DFT results

| crystal | space group | theory | result |
|---|---|---|---|
| Sr2Au9Bi | R-3m | r²SCAN | interband ε_2 at 3 eV 8.6; interband ε_2 at 5 eV 5.5 |
| Sc2GeSb | Cmcm | r²SCAN | interband ε_2 at 3 eV 14; interband ε_2 at 5 eV 8.9 |
| Hf2Cu3Ga | Fmmm | r²SCAN | interband ε_2 at 0.5 eV 55; interband ε_2 at 0.75 eV 29; interband ε_2 at 1 eV 24; interband ε_2 at 1.25 eV 20; interband ε_2 at 1.5 eV 18; interband ε_2 at 2 eV 16 |
| FeIr4Ga3 | P4/mmm | r²SCAN | interband ε_2 at 0.5 eV 26; interband ε_2 at 0.75 eV 22; interband ε_2 at 1 eV 22; interband ε_2 at 1.25 eV 23; interband ε_2 at 1.5 eV 22; interband ε_2 at 2 eV 18 |
| CaMg2Cu | Cmcm | r²SCAN | interband ε_2 at 3 eV 4.1; interband ε_2 at 5 eV 3.1 |
| Sr2GaGe | Amm2 | r²SCAN | interband ε_2 at 3 eV 12; interband ε_2 at 5 eV 5.2 |
| Ba4ScNb3O12 | Im-3m | r²SCAN | interband ε_2 at 3 eV 0.24; interband ε_2 at 5 eV 4.4 |
| LaRhGa4Ge2 | P4/mmm | r²SCAN | interband ε_2 at 3 eV 18; interband ε_2 at 5 eV 8.7 |
| Zr3NbN4 | R-3m | r²SCAN | interband ε_2 at 0.5 eV 98; interband ε_2 at 0.75 eV 59; interband ε_2 at 1 eV 28; interband ε_2 at 1.25 eV 12; interband ε_2 at 1.5 eV 6.1; interband ε_2 at 2 eV 2.6 |
| Pt12Zn3Ge | P4/mmm | r²SCAN | interband ε_2 at 0.5 eV 50; interband ε_2 at 0.75 eV 41; interband ε_2 at 1 eV 36; interband ε_2 at 1.25 eV 32; interband ε_2 at 1.5 eV 29; interband ε_2 at 2 eV 43 |
| CuAu8Ga2 | C2/m | r²SCAN | interband ε_2 at 0.5 eV 72; interband ε_2 at 0.75 eV 53; interband ε_2 at 1 eV 34; interband ε_2 at 1.25 eV 28; interband ε_2 at 1.5 eV 21; interband ε_2 at 2 eV 14 |
| YbZrAs2 | R-3m | r²SCAN | interband ε_2 at 0.5 eV 37; interband ε_2 at 0.75 eV 35; interband ε_2 at 1 eV 20; interband ε_2 at 1.25 eV 11; interband ε_2 at 1.5 eV 12; interband ε_2 at 2 eV 13 |
| Sc5SeS5 | C2/m | r²SCAN | interband ε_2 at 3 eV 1.3; interband ε_2 at 5 eV 6.7 |
| SrPtP | P2_13 | r²SCAN | interband ε_2 at 0.5 eV 36; interband ε_2 at 0.75 eV 41; interband ε_2 at 1 eV 28; interband ε_2 at 1.25 eV 13; interband ε_2 at 1.5 eV 10; interband ε_2 at 2 eV 9.1 |
| MgIr4B4 | P4_2/n | r²SCAN | interband ε_2 at 0.5 eV 11; interband ε_2 at 0.75 eV 7.7; interband ε_2 at 1 eV 11; interband ε_2 at 1.25 eV 19; interband ε_2 at 1.5 eV 18; interband ε_2 at 2 eV 14 |
| Zr2RuGe2 | C2/m | r²SCAN | interband ε_2 at 0.5 eV 40; interband ε_2 at 0.75 eV 42; interband ε_2 at 1 eV 29; interband ε_2 at 1.25 eV 23; interband ε_2 at 1.5 eV 20; interband ε_2 at 2 eV 21 |
| Ti3VC2Sb2 | P3m1 | r²SCAN | interband ε_2 at 3 eV 12; interband ε_2 at 5 eV 14 |
| Zr4IrPd | P4/mcc | r²SCAN | interband ε_2 at 3 eV 12; interband ε_2 at 5 eV 10 |
| Pd5Pt6Sb | Immm | r²SCAN | interband ε_2 at 3 eV 12; interband ε_2 at 5 eV 5.3 |
| Ca4Ga2Sn5 | P2/m | r²SCAN | interband ε_2 at 0.5 eV 84; interband ε_2 at 0.75 eV 58; interband ε_2 at 1 eV 51; interband ε_2 at 1.25 eV 37; interband ε_2 at 1.5 eV 30; interband ε_2 at 2 eV 18 |
| PdAg3 | I4/mmm | r²SCAN | interband ε_2 at 3 eV 7.7; interband ε_2 at 5 eV 3.9 |
| NiGe2 (nickel digermanide) | Cmce | r²SCAN | interband ε_2 at 0.5 eV 61; interband ε_2 at 0.75 eV 39; interband ε_2 at 1 eV 33; interband ε_2 at 1.25 eV 27; interband ε_2 at 1.5 eV 23; interband ε_2 at 2 eV 27 |
| CaAu2Al2 | P4/nmm | r²SCAN | interband ε_2 at 0.5 eV 101; interband ε_2 at 0.75 eV 77; interband ε_2 at 1 eV 40; interband ε_2 at 1.25 eV 23; interband ε_2 at 1.5 eV 20; interband ε_2 at 2 eV 12 |
| Sc2HfNiIr2Al3 | Amm2 | r²SCAN | interband ε_2 at 0.5 eV 60; interband ε_2 at 0.75 eV 44; interband ε_2 at 1 eV 32; interband ε_2 at 1.25 eV 28; interband ε_2 at 1.5 eV 22; interband ε_2 at 2 eV 18 |
| PbZr2O2 | I4/mmm | r²SCAN | interband ε_2 at 3 eV 15; interband ε_2 at 5 eV 6.3 |
| Ba2GeSbAs | P2_1/m | r2SCAN+rVV10 | interband ε_2 at 3 eV 9.4; interband ε_2 at 5 eV 7.8 |
| MgZrNiZn | F-43m | r²SCAN | interband ε_2 at 0.5 eV 39; interband ε_2 at 0.75 eV 63; interband ε_2 at 1 eV 45; interband ε_2 at 1.25 eV 33; interband ε_2 at 1.5 eV 18; interband ε_2 at 2 eV 13 |
| YSc2Cu2Ga2 | R-3m | r²SCAN | interband ε_2 at 0.5 eV 13; interband ε_2 at 0.75 eV 26; interband ε_2 at 1 eV 44; interband ε_2 at 1.25 eV 35; interband ε_2 at 1.5 eV 29; interband ε_2 at 2 eV 17 |
| Y3GeOS | P2_1/m | r²SCAN | interband ε_2 at 3 eV 6.3; interband ε_2 at 5 eV 5.8 |
| Mg2Al | P-62m | r²SCAN | interband ε_2 at 3 eV 6.2; interband ε_2 at 5 eV 1.1 |
| UCo4B4 | P42/nmc | r²SCAN | interband ε_2 at 0.5 eV 46; interband ε_2 at 0.75 eV 37; interband ε_2 at 1 eV 36; interband ε_2 at 1.25 eV 30; interband ε_2 at 1.5 eV 28; interband ε_2 at 2 eV 28 |
| VCrMn2 | P4/mmm | r²SCAN | interband ε_2 at 0.5 eV 17; interband ε_2 at 0.75 eV 11; interband ε_2 at 1 eV 9.8; interband ε_2 at 1.25 eV 14; interband ε_2 at 1.5 eV 16; interband ε_2 at 2 eV 17 |